First-principles data

Ruddlesden-Popper Sr2SnO4 in I4/mmm (at 3 GPa) was studied in DFT (PBEsol), where its mean electron mass equals 0.35 m_e.

TaCu8 in I4/mmm (on the lattice of TaCo8) was studied in DFT (PBEsol), where its mean distance to the nearest neighbour equals 2.437 Å and its mean distance from the Cu site to its 12 nearest neighbours equals 2.491 Å.

NiGe2P3 in Cm was studied in AM05 (remark: doubtful: it includes the strain energy of another functional's geometry), where its energy of formation equals -0.1 eV/atom.

Within r2SCAN+D3(BJ), ordered WSe0.5Te1.5 in Pm (+0.75% biaxial strain in the (001) plane) is found to have a volume of 25 Å³/atom.

Within mBEEF, PbSnO3 in Fd-3m is found to have a density of states within about 0.4 eV of the Fermi level of 0.692 states/eV per atom.

Within DFT (PBEsol), AgAuO2 in Cmcm is found to have a volume of 15 Å³/atom.

Pt2CuAl in Cmmm was studied in hybrid DFT (HSE06), where its energy of formation equals -0.8 eV/atom.

C7H10O5 in P21 (at 1.5 GPa) was studied in MS-PBEl, where its mean electron mass equals 4.05 m_e.

Within DFT (r2SCAN), K2Ga3 in I4/mmm is found to have an energy of formation of -0.2 eV/atom.

Hf4WN4 in I4/m was studied in MACE-MPA-0 (machine-learned potential), where its elastic constant C44 equals 99.20 GPa, its Poisson's ratio (Hill average) equals 0.307, its longitudinal speed of sound in a polycrystal equals 5.257 km/s, its transverse speed of sound in a polycrystal equals 2.775 km/s and its elastic Debye temperature equals 398.6 K.

Within HSEsol, RhNiCu3Al5 in P4mm (-2% biaxial strain in the (100) plane) is found to have a density of states within about 0.2 eV of the Fermi level of 0.178 states/eV per atom, an energy relative to the unstrained cell of 3.384 meV/atom and a mean in-plane stress, positive in tension of -2.554 GPa.

Lu3AlO in Pm-3m was studied in DFT (PBEsol), where its energy of formation equals -1.4 eV/atom.

Within r2SCAN+rVV10, GeO in Cmce is found to have a density of 5.037 g/cm³, a mean distance to the nearest neighbour of 1.933 Å, a lattice constant a of 4.445 Å, a lattice constant b of 4.736 Å, a lattice constant c of 11.10 Å and a mean distance from the Ge site to its 4 nearest neighbours of 2.143 Å.

Cu2GeSSe2 in Cmc2_1 (+3.38% shear strain between [100] and [010]) was studied in TASK, where its calculated smallest direct gap equals 0.659 eV.

Sr2RuRhO6 in R-3 was studied in DFT (r2SCAN), where its lattice constant a equals 5.627 Å, its lattice constant c equals 13.35 Å, its density equals 6.469 g/cm³ and its mean distance to the nearest neighbour equals 2.072 Å.

Ta4C3P in R-3m was studied in DFT (r2SCAN), where its density of states within about 0.2 eV of the Fermi level equals 0.357 states/eV per atom, its shear modulus (Hill average) equals 146.7 GPa, its Young's modulus (Hill average) equals 375.3 GPa, its elastic constant C11 equals 498.5 GPa, its elastic constant C12 equals 142.1 GPa and its elastic constant C13 equals 202.0 GPa.

BaIn2O4 in P21/m (+0.8% biaxial strain in the (100) plane) was studied in DFT (r2SCAN), where its energy relative to the unstrained cell equals 1.043 meV/atom and its mean in-plane stress, positive in tension equals 1.555 GPa.

Mn2CoSi3 in Cmmm (+1.5% uniaxial strain along [100]) was studied in DFT (r2SCAN), where its largest spin moment on one atom equals 2.222 μB and its uniaxial stress, positive in tension equals 3.933 GPa.

Within evGW@r2SCAN, C3H5NTe2 in P-1 is found to have a calculated smallest direct gap of 4.445 eV.

Within EAM (force field), Ti4CoCu3 in I4mm (+1.6% biaxial strain in the (001) plane) is found to have a volume of 15 Å³/atom.

Mg2CoSn in P6_3/mmc (-0.5% biaxial strain in the (0001) plane) was studied in DFT (PBEsol), where its volume equals 18 Å³/atom.

Ca3YPt4 in I4/mmm (+0.75% uniaxial strain along [001]) was studied in DFT (r2SCAN), where its volume equals 21 Å³/atom.

Within PBEsol+DMFT, Hf6VSb2 in P-62m (at 3 GPa) is found to have a largest lasting moment of a d shell in the paramagnet of 0.263 μB, a largest instantaneous moment of a d shell of 1.879 μB and a mass enhancement of the quasiparticles of 1.068.

ThBi in P6_3/mmc was studied in hybrid DFT (HSE06), where its elastic Debye temperature equals 171.2 K.